Computed values

Ge-site Ga (next to 2 S and 4 Se) in Ge₂SSe₇Sn₂ [Pm] (1-in-4 replacement) was studied in vdW-DF2, where its substitution energy equals -0.47 eV.
Te-site Se in SiTaTe [P4/nmm] (1-in-8 replacement) was studied in TPSS (remark: doubtful: it includes the strain energy of another functional's geometry), where its substitution energy equals -0.59 eV.
Within LDA, Zn-site B (site 2 of 6) in CdS₇Zn₆ [R3m] (1-in-18 replacement) (remark: doubtful: it includes the strain energy of another functional's geometry) is found to have a substitution energy of 3.06 eV.
Within PBEsol, S-site As (site 2 of 3) in AlPS₃Se [P1] (1-in-18 replacement) is found to have a substitution energy of 1.97 eV.
Al-site Ga in AlC₂TiW₂ [P6₃/mmc] (1-in-8 replacement) was studied in r²SCAN, where its substitution energy equals 0.30 eV.
Within r2SCAN+D3(BJ), Ga-site Sn (site 4 of 6) in Ga₆S₂SeTe₃ [Cm] (1-in-18 replacement) (remark: doubtful) is found to have a substitution energy of 1.43 eV.
Zn substituting for As (8-fold site) in NbAs2 [C2/m] (1 in 24) was studied in LDA (remark: doubtful: it includes the strain energy of another functional's geometry), where its substitution energy equals 2.16 eV.
Ga-site Pb in Ba₂Ga₃Mg₆ [P31m] (1-in-9 replacement) was studied in PET-OMat-S (machine-learned potential), where its substitution energy equals -0.27 eV.
Within HSE06, Mg substituting for In (site 1 of 3) in Pt3In2 [P63/mmc] (1 in 16) (remark: doubtful: it includes the strain energy of another functional's geometry) is found to have a substitution energy of -0.24 eV.
Within rev-vdW-DF2, Hf-site W in HfPd₄Sc₃ [R-3m] (1-in-4 replacement) (remark: doubtful: it includes the strain energy of another functional's geometry) is found to have a substitution energy of 2.92 eV.
Within PBEsol, Sn substituting for Bi in Cs2LiBi [Cmcm] (1 in 8) is found to have a substitution energy of 1.44 eV.
Sb-site Ge (site 2 of 4) in AlAsIn₄Sb₄ [Imm2] (1-in-12 replacement) was studied in SOGGA11 (remark: doubtful: it includes the strain energy of another functional's geometry), where its substitution energy equals 0.44 eV.
Within LDA, Sb-site Nb (6-fold site) in Sb₄Te₃ [R-3m] (1-in-28 replacement) (remark: doubtful: it includes the strain energy of another functional's geometry) is found to have a substitution energy of 0.62 eV.
N-site Se (4-fold site) in Hf₂N₂O [P2₁/m] (1-in-16 replacement) was studied in r²SCAN (remark: doubtful: two programs disagree under PBEsol), where its substitution energy equals 2.41 eV.
Within r²SCAN, La-site Zr in FeLaRuSi₂ [I-4m2] (1-in-5 replacement) is found to have a substitution energy of 0.83 eV.
Within r2SCAN+D3(BJ), Bi substituting for Mo in 3R-MoS2 [R3m] (1 in 12) is found to have a substitution energy of 5.99 eV.
Al-site Ir in AlCTi₂ MAX phase (1-in-8 replacement) was studied in optB88-vdW (remark: doubtful: it includes the strain energy of another functional's geometry), where its substitution energy equals 0.46 eV.
Within HSE06, Si-site Bi in gittinsite (CaO₇Si₂Zr) (1-in-6 replacement) is found to have a substitution energy of 8.16 eV.
Zn substituting for Ni (6-fold site) in Ti4Ni7Ge6 [Im-3m] (1 in 14) was studied in HSE06 (remark: doubtful: it includes the strain energy of another functional's geometry), where its substitution energy equals 1.76 eV.
Cd-site Hg in CdSe [Fm-3m] (1-in-16 replacement) was studied in r²SCAN (remark: doubtful), where its substitution energy equals 1.09 eV.
Within r²SCAN, Mg substituting for Pd in PdNiGe [P4/nmm] (1 in 8) is found to have a substitution energy of 1.12 eV.
Si-site As in Mg₂Si₂Y [P2/m] (1-in-12 replacement) was studied in PET-MAD-S 1.6 (machine-learned potential), where its substitution energy equals -0.68 eV.
Cd-site Sc in chalcopyrite CdGeP₂ [I-42d] (1-in-8 replacement) was studied in LDA (remark: doubtful: it includes the strain energy of another functional's geometry), where its substitution energy equals -0.76 eV.
Si-site Mo in BaO₈P₂Si [C2/m] (1-in-4 replacement) was studied in r²SCAN, where its substitution energy equals 3.27 eV.
Eu substituting for Ca in CaLaAuCu [F-43m] (1 in 8) was studied in r²SCAN, where its substitution energy equals 0.02 eV.
Y substituting for Zr in MgZrNb2O8 [P2] (1 in 4) was studied in r²SCAN, where its substitution energy equals 2.43 eV.
Within r²SCAN, Te-site Bi (site 4 of 8) in ordered Mg₀.₃₇₅Cd₀.₆₂₅Te [Pm] (1-in-16 replacement) is found to have a substitution energy of 2.44 eV.
Within HSE06, O-site F (next to 2 Ru) in Ba₂O₆RuTi [P4/mmm] (1-in-18 replacement) (remark: doubtful: it includes the strain energy of another functional's geometry) is found to have a substitution energy of -1.72 eV.
Within vdW-DF-C09, Te substituting for I in CaMn2I6 [P-31m] (1 in 18) (remark: doubtful: it includes the strain energy of another functional's geometry) is found to have a substitution energy of 1.96 eV.
Within PBEsol, Si substituting for Mo in MoAs2 [C2/m] (1 in 12) is found to have a substitution energy of 2.71 eV.
In-site Zn (site 2 of 3) in ordered In₀.₃₇₅Ga₀.₆₂₅N [Cm] (1-in-6 replacement) was studied in r2SCAN+D3(BJ), where its substitution energy equals 1.30 eV.
P-site Si (next to 1 Al and 3 Ga) in Al₃Ga₂N₃P₂ [R3m] (1-in-8 replacement) was studied in r²SCAN (remark: doubtful), where its substitution energy equals 1.80 eV.